Calculated properties

TiCoRuZn (space group P4mm, no. 99)
functional: r²SCAN
volume-specific absorption cross-section σ_abs/V of a small sphere in H₂O (400–700 nm): 8.6 μm²/μm³
volume-specific absorption cross-section σ_abs/V of a small sphere in H₂O (700–1350 nm): 4.2 μm²/μm³

PtAu₅ (space group Cmmm, no. 65)
functional: r²SCAN
volume-specific absorption cross-section σ_abs/V of a small sphere in H₂O (400–700 nm): 22 μm²/μm³
volume-specific absorption cross-section σ_abs/V of a small sphere in H₂O (700–1350 nm): 4.7 μm²/μm³

UOTe (space group P4/nmm, no. 129)
functional: r²SCAN
volume-specific absorption cross-section σ_abs/V of a small sphere in H₂O (400–700 nm): 11 μm²/μm³
volume-specific absorption cross-section σ_abs/V of a small sphere in H₂O (700–1350 nm): 4.2 μm²/μm³

LaRh₄Ir₂ (space group I4/mmm, no. 139)
functional: r²SCAN
volume-specific absorption cross-section σ_abs/V of a small sphere in H₂O (400–700 nm): 11 μm²/μm³
volume-specific absorption cross-section σ_abs/V of a small sphere in H₂O (700–1350 nm): 3.3 μm²/μm³

Ba₂NiSi₃ (space group Fmmm, no. 69)
functional: r²SCAN
volume-specific absorption cross-section σ_abs/V of a small sphere in H₂O (400–700 nm): 16 μm²/μm³
volume-specific absorption cross-section σ_abs/V of a small sphere in H₂O (700–1350 nm): 9.2 μm²/μm³

Y₂GaSn (space group P2₁/m, no. 11)
functional: r²SCAN
volume-specific absorption cross-section σ_abs/V of a small sphere in H₂O (400–700 nm): 15 μm²/μm³
volume-specific absorption cross-section σ_abs/V of a small sphere in H₂O (700–1350 nm): 7.8 μm²/μm³

Sc₂SeBr₂ (space group R3̄m, no. 166)
functional: r²SCAN+rVV10
volume-specific absorption cross-section σ_abs/V of a small sphere in H₂O (400–700 nm): 31 μm²/μm³
volume-specific absorption cross-section σ_abs/V of a small sphere in H₂O (700–1350 nm): 17 μm²/μm³

La6P2TeSe3 (space group C2/m)
functional: r²SCAN+rVV10
volume-specific absorption cross-section σ_abs/V of a small sphere in H₂O (400–700 nm): 9.8 μm²/μm³
volume-specific absorption cross-section σ_abs/V of a small sphere in H₂O (700–1350 nm): 27 μm²/μm³

Rh₆PtGa (space group C2/m, no. 12)
functional: r²SCAN
volume-specific absorption cross-section σ_abs/V of a small sphere in H₂O (400–700 nm): 8.7 μm²/μm³
volume-specific absorption cross-section σ_abs/V of a small sphere in H₂O (700–1350 nm): 1.7 μm²/μm³

CaLaZn4 (space group Imm2)
functional: r²SCAN
volume-specific absorption cross-section σ_abs/V of a small sphere in H₂O (400–700 nm): 21 μm²/μm³
volume-specific absorption cross-section σ_abs/V of a small sphere in H₂O (700–1350 nm): 4.2 μm²/μm³

LaYGaSi (space group Amm2)
functional: r²SCAN
volume-specific absorption cross-section σ_abs/V of a small sphere in H₂O (400–700 nm): 13 μm²/μm³
volume-specific absorption cross-section σ_abs/V of a small sphere in H₂O (700–1350 nm): 5.5 μm²/μm³

Hf₂Nb₃P₂ (space group C2/m, no. 12)
functional: r²SCAN
volume-specific absorption cross-section σ_abs/V of a small sphere in H₂O (400–700 nm): 12 μm²/μm³
volume-specific absorption cross-section σ_abs/V of a small sphere in H₂O (700–1350 nm): 4.7 μm²/μm³

C₁₆H₈Br₄I₃S₁₂ (space group P1̄, no. 2)
functional: r²SCAN+rVV10
volume-specific absorption cross-section σ_abs/V of a small sphere in H₂O (400–700 nm): 5.3 μm²/μm³
volume-specific absorption cross-section σ_abs/V of a small sphere in H₂O (700–1350 nm): 2.0 μm²/μm³

Fe₃Co₅ (space group Im3̄m, no. 229)
functional: r²SCAN
volume-specific absorption cross-section σ_abs/V of a small sphere in H₂O (400–700 nm): 14 μm²/μm³
volume-specific absorption cross-section σ_abs/V of a small sphere in H₂O (700–1350 nm): 6.4 μm²/μm³

Y2AsO (space group Pmmn)
functional: r²SCAN
volume-specific absorption cross-section σ_abs/V of a small sphere in H₂O (400–700 nm): 10 μm²/μm³
volume-specific absorption cross-section σ_abs/V of a small sphere in H₂O (700–1350 nm): 8.4 μm²/μm³

Sr2Pt3Zn6 (space group P-62m)
functional: r²SCAN
volume-specific absorption cross-section σ_abs/V of a small sphere in H₂O (400–700 nm): 22 μm²/μm³
volume-specific absorption cross-section σ_abs/V of a small sphere in H₂O (700–1350 nm): 4.4 μm²/μm³

Ti₃Rh₂Cu (space group Cmmm, no. 65)
functional: r²SCAN
volume-specific absorption cross-section σ_abs/V of a small sphere in H₂O (400–700 nm): 14 μm²/μm³
volume-specific absorption cross-section σ_abs/V of a small sphere in H₂O (700–1350 nm): 5.3 μm²/μm³

La₆Si₂Te₃S (space group C2/m, no. 12)
functional: r²SCAN+rVV10
volume-specific absorption cross-section σ_abs/V of a small sphere in H₂O (400–700 nm): 14 μm²/μm³
volume-specific absorption cross-section σ_abs/V of a small sphere in H₂O (700–1350 nm): 8.6 μm²/μm³

MgRh4Sn3 (space group I4/mmm)
functional: r²SCAN
volume-specific absorption cross-section σ_abs/V of a small sphere in H₂O (400–700 nm): 19 μm²/μm³
volume-specific absorption cross-section σ_abs/V of a small sphere in H₂O (700–1350 nm): 7.4 μm²/μm³

TmCuAl (space group P6̄2m, no. 189)
functional: r²SCAN
volume-specific absorption cross-section σ_abs/V of a small sphere in H₂O (400–700 nm): 16 μm²/μm³
volume-specific absorption cross-section σ_abs/V of a small sphere in H₂O (700–1350 nm): 5.7 μm²/μm³

Y₃Ru₂Ga₄ (space group C2/m, no. 12)
functional: r²SCAN
volume-specific absorption cross-section σ_abs/V of a small sphere in H₂O (400–700 nm): 18 μm²/μm³
volume-specific absorption cross-section σ_abs/V of a small sphere in H₂O (700–1350 nm): 5.8 μm²/μm³

Ba₂MgSbO₆ (space group Fm3̄m, no. 225)
functional: r²SCAN
volume-specific absorption cross-section σ_abs/V of a small sphere in H₂O (400–700 nm): 0.89 μm²/μm³
volume-specific absorption cross-section σ_abs/V of a small sphere in H₂O (700–1350 nm): 13 μm²/μm³

Sr₂Au₄Ge₃Si (space group P4̄m2, no. 115)
functional: r²SCAN
volume-specific absorption cross-section σ_abs/V of a small sphere in H₂O (400–700 nm): 22 μm²/μm³
volume-specific absorption cross-section σ_abs/V of a small sphere in H₂O (700–1350 nm): 6.2 μm²/μm³

D019 Mn₃Ge
functional: r²SCAN
volume-specific absorption cross-section σ_abs/V of a small sphere in H₂O (400–700 nm): 14 μm²/μm³
volume-specific absorption cross-section σ_abs/V of a small sphere in H₂O (700–1350 nm): 5.2 μm²/μm³